[HSE06] tungstenite (tungsten disulfide) (space group P6_3/mmc), Pd_W defect (remark: less sure for a partly filled d or f shell): trap level Et − Ev (0/1-) = 0.65 eV, trap depth Ec − Et (0/1-) = 0.94 eV
[HISS] Ge (germanium), Sn_Ge-H_i pair, overall spin moment 0 μB when the defect charge is +1, 1 μB when it is 0, metastable arrangement when it is +1 (remark: one charge is never the lowest (negative U); the pair isn't bound at some charges; one charge would lose its carrier to a band; such values missed their lab check): luminescence band width at 0 K for capture of an electron by the defect with charge +1 = 0.10 eV
[PBE0-D3(BJ)//ωB97X-D3(BJ)] the gas-phase dissociative ionization e⁻ + TeMe(SMe) → TeMe⁺ + SMe + 2 e⁻ (remark: not checked against measurements): thermodynamic energy threshold E_thr at 0 K = 10.48 eV
[r²SCAN-D4//PBE0-D3(BJ)] gaseous WO2Cl2, at 10 Pa with 100 Pa N2 as the bath gas (remark: not checked against measurements): log10 of the equilibrium monomer fraction at 100 °C, per formula unit = 0.0, log10 of the equilibrium monomer fraction at 200 °C, per formula unit = 0.0, log10 of the equilibrium monomer fraction at 300 °C, per formula unit = 0.0, log10 of the equilibrium monomer fraction at 400 °C, per formula unit = 0.0
[LAK ΔSCF on r²SCAN geometries] low-density amorphous InGaZnO4 (5.24 g/cm³), O atom (neighbours Ga at 1.82 Å (which has 4 O), In at 2.15 Å (6 O), In at 2.18 Å (5 O)), quenched structure 4, no defects (remark: not checked against measurements; a learned potential made the glass): O 1s BE shift vs. mean O BE of the defect-free film = -0.50 eV
[rev-vdW-DF2] dissociation of adsorbed MoO(OH) into adsorbed Mo(OH) and O on Mo/N-terminated β-Mo2N(001) (remark: this method missed its lab check): barrier height from the adsorbed reactant to the transition state = 1.93 eV
[r²SCAN+rVV10] atomic Cl adsorbed on β-Si3N4(0001) with 6.0 F and 6.0 NH per nm², coverage of 0.67 nm⁻² (remark: not checked against measurements; the gap nearly closes, so it's sensitive to the cell and method): ΔE_ads (negative means binding) = -0.45 eV, ΔE_ads relative to ½ Cl2(g) = 0.86 eV
[PBEsol ΔSCF on r²SCAN+rVV10 geometries] bare, unpassivated NiSi(010) (space group No. 62, Pnma setting, b shortest), surface Ni atom (bonded to H and 4 Si, and to Si of the adsorbate; 0.2 Å above the adsorbate-free surface's top heavy atom; one of 2 alike) beside intact adsorbed trisilylamine, surface coverage 0.89 nm⁻² (remark: its lab check passed, but had no case like this; the thin slab distorts; the surface is metastable, as it has a lower form; partly dissociated, with a bond stretched by over 18%; at best metastable, as a reacted form is lower): Ni 2p3/2 relative binding energy (substrate line set to zero) = 0.01 eV
[r²SCAN+rVV10//PBE0-D3(BJ)] gas-phase reaction cyclo[CH(SiI3)CHCHCHCH] → cyclo[CHCHCHCHCHI] + SiI2 (remark: the same calculation in ωB97M-V missed its lab check on main-group barriers; the saddle lies below the separated products): activation enthalpy ΔH‡ at 298 K, one step = 226.1 kJ mol⁻¹
[r²SCAN + T-matrix and Boltzmann transport] zinc-blende InP (space group F-43m), Sn on In's site, charge +1, no free-carrier scattering, 1e20 defects/cm³ (remark: this method missed its lab check on dopants that give free carriers; the defect's scattering is probably a little low): mean phonon-defect scattering rate τ⁻¹ at a frequency of 0.5 THz = 0.0037 ns⁻¹, mean phonon-defect scattering rate τ⁻¹ at a frequency of 1 THz = 0.074 ns⁻¹, mean phonon-defect scattering rate τ⁻¹ at a frequency of 1.5 THz = 1.2 ns⁻¹, mean phonon-defect scattering rate τ⁻¹ at a frequency of 2 THz = 13 ns⁻¹, mean phonon-defect scattering rate τ⁻¹ at a frequency of 3 THz = 26 ns⁻¹
[r²SCAN] a-In–Ga–Zn–O with cation ratio In:Ga:Zn = 5:1:3, O atom (bonded to 2 In and 1 Zn; to 1 In and 2 Zn without the defect; 3.42 Å from the defect) at interstitial H (charge -1; as a hydroxyl; nearest metals Zn at 2.6 Å, In at 2.6 Å, Zn at 3.0 Å, In at 3.0 Å and In at 3.2 Å) (remark: such values missed their lab check; a learned potential made the glass; it may ionize in a larger cell; metals trap two of the electrons, and in HSE06 such forms are almost never as stable as charge +1; includes a lasting rearrangement of the glass): ¹⁷O quadrupolar coupling constant C_Q = 4.19 MHz, ηQ = 0.23
[transition-state theory on optB88-vdW//r²SCAN+rVV10] AlN(0001) with 75% of the surface Al atoms bearing NH2 and 25% bearing NH3, reaction N-H* + MoF6 → N-MoF5* + HF, cell footprint 1.00 nm², gas pressure set to 10 Pa (remark: r2SCAN+rVV10 missed its lab check on sticking probabilities; a lower path may exist; a proton moves first, over the path's highest saddle; includes a surface proton's move; other bonds change too; the polar slab has an unscreened field): Arrhenius activation energy of the surface reaction starting from the adsorbed state at 250 °C = 0.39 eV, base-10 logarithm of the unimolecular rate constant from the adsorbed state in s⁻¹ at 250 °C = 9.7
[a collision-limit estimate on CCSD(T)//PBE0-D3(BJ)] gas-phase reaction TaCl4(NHiPr) → TaCl4 + NHiPr (remark: not checked against measurements): upper bound on log10(k∞/s⁻¹) at 200 °C = -18.4, upper bound on log10(k∞/s⁻¹) at 300 °C = -11.7, upper bound on log10(k∞/s⁻¹) at 400 °C = -7.0
[r²SCAN + Boltzmann transport with a constant relaxation time] Lu6Ni2Ga (space group Immm), r2SCAN structure, axes a < b < c (remark: this method missed its lab check on Hall coefficients for a constant mean free path; a component's sign depends on the scattering that is assumed): ordinary low-field Hall coefficient RH for B ∥ a at 295 K (negative for electrons) = -3.10 ×10⁻¹⁰ m³/C, ordinary low-field Hall coefficient RH for B ∥ b at 295 K (negative for electrons) = 12.6 ×10⁻¹⁰ m³/C, ordinary part of the weak-field Hall coefficient at 295 K for H//c (RH < 0 if electron-like) = 7.99 ×10⁻¹⁰ m³/C, 295 K ordinary Hall coeff. (low field, avg. over directions, − for electrons, + for holes) = 5.82 ×10⁻¹⁰ m³/C
[RPBE//rev-vdW-DF2] Zr(MeCp)2 adsorbed on Si-terminated ZrSi2(021) (axes c < a < b) (remark: the same calculation in rev-vdW-DF2 missed its lab check): formation energy, ΔE_form, using solid Zr, CH4 gas and H2 gas as references = 12.18 eV
[PBEsol at r²SCAN's lattice] α-alumina (space group R-3c), H_i-O_i pair, charge +1, C1 symmetry, local vibrational mode: the 2nd highest of 4, a bend or wag of H across its bond to O: harmonic wavenumber for a supercell of 80 lattice sites with single-k-point sampling = 1582 cm-1
[r²SCAN+rVV10] a free-standing (101) film of 8 cation layers cut from polar orthorhombic (Pca21) HfO2, polar axis c, with 1 H2O taken up on each face per 36 Å² cell (remark: not checked against measurements; it may have no barrier to the lower form; only metastable): ⟨dM–O⟩ for μ_3-O at the positive polar surface = 2.12 Å, average net atomic charge (Bader) of oxygen with 3 cation neighbors at the polarization's positive face = -1.31 e, avg. OH–cation bond length (OH bound to 1 cation, positive polar face) = 2.01 Å, average net Bader charge of 1-fold cation-coordinated OH at the positive polar surface = -0.68 e, mean length of the bonds from OH to its 2 coordinating metal ions at the positive polar termination = 2.17 Å, average net Bader charge of 2-fold cation-coordinated OH at the positive polar surface = -0.69 e
[r²SCAN+rVV10] NH3 adsorbed on bare Si0.5Ge0.5(100), with buckled dimers (p(2×2)), coverage 0.82 per nm², intact (remark: one random arrangement of the alloy): shortest interfacial N-Si bond, adsorbate N to substrate Si = 1.96 Å, largest Δd(N-H) on adsorption = 0.009 Å
[r²SCAN+rVV10] Hf_Mo–V_Se complex in free-standing monolayer 2H-MoSe2 (remark: such values missed their lab check): trap level Et − Ev (1+/0) = -0.20 eV, trap depth Ec − Et (1+/0) = 1.77 eV, (+1/0) charge transition level relative to the vacuum level = -5.78 eV, trap level Et − Ev (0/1-) = 0.60 eV, trap depth Ec − Et (0/1-) = 0.97 eV, (0/-1) charge transition level relative to the vacuum level = -4.98 eV
[LC-ωPBE-D3(BJ)/SMD//B3LYP-D4] F⁻ attack on a Si(OSiH3)(OH)2-OH cluster representing SiO2 with Si–O bond rupture in aqueous medium, 3 additional explicit H₂O, etchant at 1 mol L⁻¹, alternative pathway (associative) rather than the lowest found (remark: this method missed its lab check): ΔG‡ at 25 °C (maximum rise in G from the reactants or any prior minimum) = 94.4 kJ mol⁻¹
[RPBE-D3//r²SCAN+rVV10] C2H6 on 1 ML CH3-capped Si(111) (one CH3 atop each top Si), associative (non-dissociative) adsorption at 0.87 nm⁻² (remark: not checked against measurements): ΔE_ads (negative means binding) = -0.17 eV
[rev-vdW-DF2] HCOO adsorbed on Mo(110) already carrying 5.3 Br adatoms per square nanometre, lateral cell area: 1.12 nm² (remark: the layer rearranges into a higher form than its reference, and a lower one may exist): nearest-neighbour O_ads–Mo_surf distance = 2.12 Å, internal O-C bond length of the adsorbate = 1.27 Å, internal C-H bond length of the adsorbate = 1.10 Å
[CCSD(T)//ωB97X-D3(BJ)] dissociation of an isolated SiCl(NH2) molecule into Si(NH2) and Cl⁻ upon capture of a free electron (remark: not checked against measurements): thermodynamic energy threshold E_thr at 0 K = 0.95 eV
[harmonic transition-state theory on r²SCAN+rVV10//rev-vdW-DF2] the reaction Al(CH3CH(CH2)CH3)(EtCp)* → Al(CH3CH(CH2)CH3)* + (EtCp)* on Al-terminated RuAl(100) (remark: the same calculation in rev-vdW-DF2 missed its lab check on barriers): base-10 logarithm of the forward reaction rate constant in s⁻¹ at 200 °C = -1.0, base-10 logarithm of the forward reaction rate constant in s⁻¹ at 300 °C = 1.5, base-10 logarithm of the forward reaction rate constant in s⁻¹ at 400 °C = 3.3, log10 of the site-normalized backward rate constant in s⁻¹ at unit coverages, 300 °C = 4.9
[rev-vdW-DF2] (101)-oriented alpha-cristobalite SiO2 with 4.9 Q3 Si-OH surface sites per nm², band of the O-H stretch of OH bonded to Si (one mode per cell) at the reacting site after the step Mo(CO)6 → Mo(CO)5* + CO, A_cell = 1.6 nm² (remark: not checked against measurements; the product may have lower forms): out-of-plane IR intensity per cell = 40 km/mol
[r²SCAN+rVV10] vacuum-separated Hf0.5Zr0.5O2 (100) slab containing 6 cation planes and constructed from the antipolar orthorhombic structure (space group Pbca), indexing cell: 10.0 × 5.2 × 5.1 Å, cation order: alternating Hf/Zr planes, H2O coverage: 2 per 27 Å² cell on each face (remark: not checked against measurements): energy above the monoclinic bulk (space group P21/c), with H2O referenced to the free molecule at 0 K = -3.3 meV per cation, energy of the uncleaved crystal above the bulk monoclinic phase (space group P21/c) = 21.6 meV per cation
[ωB97M-V//ωB97X-D3(BJ)] the gas-phase dissociative ionization e⁻ + GeFI3 → GeFI2 + I⁺ + 2 e⁻ (remark: not checked against measurements): thermodynamic energy threshold E_thr at 0 K = 12.63 eV
[PBEsol+SOC + Boltzmann transport] flat, uncovered fcc-Ir(100) surface without adsorbates, in-plane cell area 118 Å² (remark: the same calculation in r2SCAN missed its lab check): fraction of drift momentum lost in surface scattering, 1 - p (0 if specular) = 0.269, excess resistivity × film thickness per surface, thick-film limit = 2.07 μΩ cm nm, 1 - p, unrelaxed (0 for a specular surface) = 0.275, surface-scattering contribution to the resistivity–thickness product per surface, thick-film limit, for fully diffuse scattering (p = 0) = 7.69 μΩ cm nm
[CCSD(T)//ωB97X-D3(BJ)] ZrCl2(NH2)2 → ZrCl(NH2)2 + Cl (gas phase) (remark: not checked against measurements): bond dissociation energy D_0 = 5.08 eV
[PBE0-D3(BJ)//ωB97X-D3(BJ)] gas-phase dissociative ionization e⁻ + Mo(dmae)2 → Mo(dmae) + dmae⁺ (rearranged) + 2 e⁻, dmae: 2-dimethylaminoethoxo (remark: not checked against measurements; a ground state's spin is unsure): thermodynamic energy threshold E_thr at 0 K = 9.92 eV
[r²SCAN] •N=Si2 center near the interface of Si3N4 on Si(001), 1.6 Å into the amorphous Si3N4 from interface 1, total charge +1, reaction: N-H + H in a bond of the channel → bare N + H2 (remark: one path at one site in one model; not checked against measurements): forward reaction barrier = 2.54 eV, activation energy for the reverse reaction, Ea,r = 1.21 eV, energy of reaction (final minus initial state) = 1.33 eV
[PW6B95-D3(BJ)//ωB97X-D3(BJ)] gaseous MoHBr3 (remark: the singlet is spin-contaminated, so the true gap may be twice this): singlet–triplet gap (ES − ET) = 34.5 kJ mol⁻¹